Al2Mg2Se5 (P-3m1, #164) | r2SCAN+rVV10 | net magnetization 0.0 Bohr magnetons per atom
MoTiZr (Imma, #74) | r²SCAN | net magnetization 0.0 Bohr magnetons per atom
In4Mn5Pd10Sb (R-3m, #166) | r²SCAN | net magnetization 1.1 Bohr magnetons per atom
Ge3PdSr (I4mm, #107) | r2SCAN+rVV10 | net magnetization 0.0 Bohr magnetons per atom
AgPdTh4 (I422, #97) | r²SCAN | net magnetization 0.0 Bohr magnetons per atom
FeIr8 (I4/mmm, #139) | r²SCAN | net magnetization 0.2 Bohr magnetons per atom
AgBa (Pnma, #62) | r²SCAN | net magnetization 0.0 Bohr magnetons per atom
AgSbTe (Pnma, #62) | r2SCAN+rVV10 | net magnetization 0.0 Bohr magnetons per atom
CaNb2O6 (Pbcn, #60) | HSE06 | net magnetization 0.0 Bohr magnetons per atom
hcp Fe | r²SCAN | net magnetization 2.8 Bohr magnetons per atom [measured: Fe (phase not stated): saturation moment per atom = 2.22 μB (bulk crystalline)]
alpha-O3Rh2 | r²SCAN | net magnetization 0.0 Bohr magnetons per atom
La23CoAl72 (P-6m2) | r²SCAN (remark: the magnetic order is undecided) | net magnetization 0.0 Bohr magnetons per atom